Computed values

reaction SiHI2* → SiI2* + H* on Ru/Si-terminated CsCl-type RuSi(110) precovered with 14.4 F per nm², slab cell with a surface area of 0.97 nm² by harmonic transition-state theory on r²SCAN+rVV10//rev-vdW-DF2 (remark: the same calculation in rev-vdW-DF2 missed its lab check on clean surfaces' barriers; the surface itself rearranges; the layer rearranges into a lower form than its reference; an adsorbed state may be short-lived; the layer has a lower arrangement that the search missed; the search may have missed a lower arrangement of the layer; may include a further rebuilding of the surface; the layer is metastable; only an estimate, as no saddle converged; may be too fast, as any rise to the separated fragments isn't counted) → lg(k_rev/s⁻¹) at 300 °C, site-normalised, unit coverages 1.0
BiSbTe3 (P2/m), Co on Sb's site, an ordered alloy by r²SCAN+rVV10 with HSE06 band edges (remark: an unsure finite-size correction; spin-orbit coupling matters here, and is left out; less sure for a partly filled d or f shell; a charge may not be stable; this method missed its lab check) → (-/2-) charge transition level above the VBM 0.42 eV, (-/2-) charge transition level below the CBM 0.19 eV
ordered Hf0.5Zr0.5O2 (Pc), Ga on the Hf site complexed with Si on the Hf site, chemically ordered alloy, most stable configuration at every charge state by HSE06 (remark: not checked against measurements) → defect relaxation volume in charge state -1 at E_F = E_VBM 3.4 Å^3, relaxation volume in charge state -1 with the Fermi level at the conduction band minimum 1.7 Å^3, formation energy shift per percent of tensile biaxial (001) strain, q = -1, at E_F = E_V -132 meV/%, slope of defect formation energy vs. tensile strain, uniaxial stress along [100], charge -1, Fermi level at the valence band edge -92 meV/%
a free-standing (110) film of 6 cation layers cut from rutile (P42/mnm) TiO2, 2×1 cell, bare, doped with 1 Al for Ti and 1 interstitial H per 38 Å² cell, dopants in the outermost cation layer by r²SCAN+rVV10 (remark: not checked against measurements) → average ECN of Al 4.9, mean distance from Al to its bonded neighbours 1.881 Å, avg. Al partial charge (Bader) 2.50 e, nearest Al–H separation 3.25 Å, mean bond-vector change far from the dopant atoms 0.01 Å
amorphous InGaZnO4 of low density (5.24 g/cm³), O atom (bonded to 2 In, 1 Ga and 1 Zn; 3.82 Å from the defect) at an O vacancy (charge +2; the missing O was bonded to 1 In, 1 Ga and 1 Zn; nearest metals Zn at 1.8 Å, In at 2.3 Å, Ga at 2.5 Å, Ga at 3.5 Å and In at 4.0 Å) by r2SCAN (remark: such values missed their lab check; a learned potential made the glass; includes a lasting rearrangement of the glass; the sign means little, as η is near 1) → C_Q (e²qQ/h) of ¹⁷O 1.97 MHz, η_Q 0.97
HfSiO4 (I41/amd), P on the Si site complexed with an O vacancy defect, charge -3, atom: P with 1 O at 1.71 Å and 2 Hf at 2.42 to 2.56 Å, part of the defect by PBEsol ΔSCF on r²SCAN geometries (remark: such values missed their lab check, which had only other elements) → P 2p BE shift referenced to the phosphorus-on-silicon defect with charge +1 -7.16 eV
outward diffusion of N at the Si-terminated C49-TiSi2(021) surface, axes a < c < b, 1.2 N atoms/nm², from its most stable site 2.37 to 4.73 Å deep to that up to 2.37 Å deep by BEEF-vdW + harmonic transition-state theory on rescaled rev-vdW-DF2 geometries and vibrations (remark: not checked against measurements; the real surface would probably be partly covered by its own adatoms) → decimal logarithm of the rate constant k in reciprocal seconds at 200 °C 2.2, decimal logarithm of the rate constant k in reciprocal seconds at 300 °C 4.1, decimal logarithm of the rate constant k in reciprocal seconds at 400 °C 5.4
HfO2:Sc (Pca2₁, 12.5% cation-site substitution, 3.12% of O sites vacant for charge balance), (111) film, +2% biaxial strain, Hf28Sc4O62 SQS cell, homogeneous polarization switching via Pbcm with O crossing the cation planes by PBEsol (remark: the same calculation in r2SCAN+rVV10 missed its lab check; real films switch at far lower fields) → E_c,int from the path's maximum slope, forward direction 17.5 MV/cm, intrinsic switching field from the maximum slope of the energy path, backward 18.1 MV/cm
amorphous In-Ga-Zn oxide (In:Ga:Zn = 3:2:1), O atom (bonded to 3 In; 2.34 Å from the defect) at interstitial H (charge -1; as H on metal; nearest metals Ga at 1.7 Å, In at 2.1 Å, In at 2.1 Å, In at 2.9 Å and Ga at 3.2 Å) by LAK on r²SCAN geometries (remark: such values missed their lab check; a learned potential made the glass; usually not the lowest form at this charge) → C_Q (e²qQ/h) of ¹⁷O 4.32 MHz
amorphous HfO2, reaction Hf-O + H2S → Hf-SH + H-O of one molecule with one Hf-O bond, at one 2.08 Å bond picked for a low transition state and for a low product, with the attacked Hf bonded to 6 O, and the leaving O to 3 Hf at angles of 106° and 147° to the bond by r²SCAN+rVV10 (remark: not checked against measurements; a learned potential made the glass; other bonds change too; the search is unsure in glasses with a metal) → E(pre-reaction complex) − E(empty glass) − E(free molecule) 0.33 eV
amorphous In-Zn oxide (In:Zn = 2:1), In atom (bonded to 5 O; 2.87 Å from the defect) at interstitial H (charge -1; as H on metal; nearest metals Zn at 1.6 Å, Zn at 1.7 Å, In at 2.9 Å, In at 3.3 Å and Zn at 3.6 Å) by HSE06 on r²SCAN geometries (remark: such values missed their lab check, which had only other elements; a learned potential made the glass; usually not the lowest form at this charge; includes a lasting rearrangement of the glass) → ¹¹⁵In NQCC (C_Q) 242 MHz
the gas-phase protolysis In(CH3)2(NH2) + NH3 → In(CH3)(NH2)2 + CH4 by PBE0-D3(BJ)//ωB97X-D3(BJ) → ΔH_r(T = 298 K) -28.9 kJ/mol
Ru (P63/mmc), ordered alloy formed by replacing 1 out of every 16 Ru atoms with Re, neutral Ru15Re supercell, space group P-6m2, uniaxial tension along [0001], all other stress components relaxed by RPBE → true stress at 10.5% tensile strain 39.5 GPa, true stress at 11.1% tensile strain 39.8 GPa, true stress at 12.5% tensile strain 38.9 GPa, true stress at 15% tensile strain 36.1 GPa
Y diffusion along the coincidence interface of Rh(111) with O-terminated α-quartz SiO2(0001), matched at 13:4 surface cells, rotated by 13.9°, SiO2 strained by -1.5% and -1.5% by r2SCAN (remark: this method missed its lab check; an idealized interface) → [-101] diffusion activation energy, migration plus any defect formation 3.22 eV, [1-21] diffusion activation energy, migration plus any defect formation 3.22 eV
Mo (Im-3m), interstitial N paired with F sitting off-centre in the Mo vacancy, 108-site supercell, F–N distance 2.66 Å, no shared host neighbors, F coordinated by 4 Mo and N by 5 Mo by RPBE on rescaled r²SCAN geometries (remark: not checked against measurements; may include binding to the vacancy beside F; the interaction reaches far, so further shells and periodic images may matter) → pair binding energy (positive when binding is favorable) 0.763 eV
the reactant complex of the gas-phase protolysis TaH2F3 + H2 → TaH3F2 + HF, singlet by PW6B95-D3(BJ)//ωB97X-D3(BJ) (remark: not checked against measurements) → ΔH_298 with respect to the isolated reactants -23.7 kJ/mol
interstitial H near the interface of nitrided SiO2 on Si(110), 0.5 Å into the amorphous SiO2 from interface 1, bonded to 1 N at charge +1, bonded to 1 Si at charge -1 by HSE06 (remark: one site in one model; a metastable level; the H stays a proton, with its electrons on the stack's own atoms; this method missed its lab check) → E(0/-1) − E_V, with E_V of Si 1.01 eV, (0/-1) charge transition level below the CBM of Si 0.12 eV, trap energy E_T − E_V for the 0/-1 transition, with respect to the a-SiO2 valence band 4.50 eV, E_c − E(0/-1), amorphous SiO2 2.98 eV
SiO2/Si0.5Ge0.5(001) strained to Si, Si dangling bond (backed by two Si and one Ge, a centre of the Pb family) near the interface, 0.9 Å into the Si0.5Ge0.5 from interface 1, total charge 0, reaction: Si-H + H′2 → Si-H′ + HH′ by r2SCAN (remark: one path at one site in one model; the same calculation in HSE06 missed its lab check) → energy of the reaction's starting structure, taking the isolated uncharged passivated site plus H2 in vacuum as zero 0.07 eV, relative energy of the transition structure (zero: neutral passivated defect alone + gaseous H2) 2.55 eV
Bi_n cluster (n = 2) on a 4H-SiC(0001) slab with all top Si atoms singly H-terminated, most stable configuration found, no reaction with the surface by PBEsol (remark: the same calculation in r2SCAN+rVV10 missed its lab check) → per-atom atomization energy of the supported cluster, to free atoms and the bare surface 1.57 eV
monoclinic ZrO2, N on the O site complexed with Y on the Zr site, charge +1, spin 1/2, on the O site with 3 Zr at a mean 2.09 Å, about C1 symmetry, nucleus: Zr with 7 O at 2.07 to 2.32 Å, 3.19 Å from the atom with the most spin by DD-PBE0 on HSE06 geometries → quadrupolar coupling constant of ⁹¹Zr -47.3 MHz, spin density integrated over the atom's Voronoi cell 0.007 electrons
gaseous Zn(EtCp)2, name: bis(ethylcyclopentadienyl)zinc by G0W0@ωB97X-D3(BJ)//ωB97X-D3(BJ) (remark: not checked against measurements) → ionization energy of occupied level 26, counted from the highest, degenerate levels grouped 21.7 eV, ionization energy of occupied level 27, counted from the highest, degenerate levels grouped 22.3 eV, ionization energy of occupied level 28, counted from the highest, degenerate levels grouped 24.5 eV, ionization energy of occupied level 29, counted from the highest, degenerate levels grouped 26.0 eV, ionization energy of occupied level 30, counted from the highest, degenerate levels grouped 27.0 eV
N-substituted 2H-MoS2 (P63/mmc, 2.08% of S replaced, N_N = 7.7×10²⁰ cm⁻³), bulk layered material, ordered neutral dopants, lattice constants fixed at pristine r2SCAN+rVV10 values, SOC neglected by HSE06 on r²SCAN+rVV10 geometries (remark: not checked against measurements; its carriers are neither clearly free nor bound) → v/v_0 of the valence band, unfolded, at the energy one hole per dopant would reach 0.90, retained spectral weight of the unfolded valence band at the energy corresponding to one hole per dopant 50 %, N character of the VB at the one-hole-per-dopant Fermi level 12 %, replaced-atom fraction of the undoped host valence band at the level that one hole per dopant would reach 0.7 %
quartz (SiO2) (P3221), Zr on the Si site complexed with Zr on the Si site, charge -1, spin 1/2, about C1 symmetry, nucleus: O with 1 Si at 1.59 Å and 1 Zr at 1.97 Å, 4.64 Å from the atom with the most spin by HSE06 (remark: a lower, rearranged state exists) → ¹⁷O principal hyperfine coupling constant (smallest in magnitude) -11.5 MHz, ¹⁷O HFC principal value A_ii (second largest in magnitude) -11.8 MHz, largest-magnitude principal value of the ¹⁷O hyperfine tensor -21.2 MHz, core contribution to the ¹⁷O Fermi contact term 2.10 MHz
the reaction cyclo[CH2CH2CH2CH2CH2CH]* → cyclo[CH2CH2CH2CH2CHCH]* + H* on Mo/Si-terminated tetragonal MoSi2(110) by harmonic transition-state theory on RPBE//rev-vdW-DF2 (remark: the barrier may be too low, as DFT didn't follow the whole path) → log₁₀ of the forward rate constant k_f (s⁻¹) at 200 °C 5.9, log₁₀ of the forward rate constant k_f (s⁻¹) at 300 °C 7.3, log₁₀ of the forward rate constant k_f (s⁻¹) at 400 °C 8.2, lg(k_rev/s⁻¹) at 300 °C, site-normalised, unit coverages 7.1
bixbyite In2O3, N on the O site complexed with an O vacancy defect, total magnetic moment 0 μB for q = +3 and 1 μB for q = +2, metastable configuration at q = +2 by HISS (remark: one charge is never the lowest (negative U); the pair isn't bound at some charges; the host also self-traps holes; such values missed their lab check) → full width at half maximum of the emission band at 0 K for hole capture at charge +2 0.42 eV
amorphous Ga-Zn-O with Ga:Zn = 1:5, O atom (bonded to 4 Zn at 1.93 to 2.11 Å), quenched sample no. 4, free of defects by r²SCAN with semicore states (remark: such values missed their lab check; a learned potential made the glass) → C_Q (e²qQ/h) of ¹⁷O -2.37 MHz
Cr_1 on Ta(110) by PBEsol (remark: the same calculation in r2SCAN+rVV10 missed its lab check on barriers) → hopping barrier along the easiest diffusion direction 0.366 eV
ZnO, Os on the Zn site, total magnetic moment 1 μB for q = +3 and 0 μB for q = +2 by DD-r²SCAN (remark: such values missed their lab check) → vertical emission energy for radiative capture of an electron by the defect in charge state +3 1.06 eV, vertical electron photoionization energy of the defect in charge state +2 2.84 eV, vertical emission energy for radiative hole capture at charge state +2 0.51 eV, vertical absorption energy for exciting a valence band electron to the defect at charge +3 2.29 eV
alpha-Al2O3 (R-3c), C on Al's site next to Y on Al's site, charge +2, spin 1/2, about C1 symmetry, nucleus: O with 3 Al at 1.82 to 2.01 Å, with the most spin by HSE06 → isotropic part of the ¹⁷O hyperfine tensor -44.4 MHz, anisotropic part b of the ¹⁷O hyperfine interaction (A∥ = a_iso + 2b) -106 MHz, quadrupolar coupling constant χ of oxygen-17 -10.9 MHz, quadrupolar asymmetry parameter η_Q 0.40, spin density integrated over the atom's Voronoi cell 0.667 electrons, net s-electron spin within the atom's projector augmented-wave sphere 0.010 electrons
gaseous Ga(OH)3, name: trihydroxogallium by binary-encounter-Bethe (BEB) theory on G0W0 levels//ωB97X-D3(BJ) (remark: not checked against measurements) → total electron-impact ionization cross section at 12 eV 0.00869 Å², total electron-impact ionization cross section at 15 eV 0.749 Å², total electron-impact ionization cross section at 20 eV 2.39 Å², total electron-impact ionization cross section at 30 eV 4.95 Å², total electron-impact ionization cross section at 50 eV 7.62 Å², total electron-impact ionization cross section at 70 eV 8.57 Å²
missing Si atom near the SiO2/4H-SiC(11-20) interface, 6.8 Å inside the 4H-SiC as measured from interface 1, site with 4 bonds to C by HSE06 (remark: one site in one model; this method missed its lab check) → isotropic C-13 hyperfine parameter of the atom with the largest spin population, charge -1 46.5 MHz
lithium and phosphorus co-doped AlN, rocksalt phase, at 16.7% and 16.7% of the cation sites, respectively, zero stress, one Al32Li8P8N48 special quasirandom structure (SQS) by r²SCAN+rVV10 (remark: this method missed its lab check) → energy relative to the wurtzite phase 184.7 meV per formula unit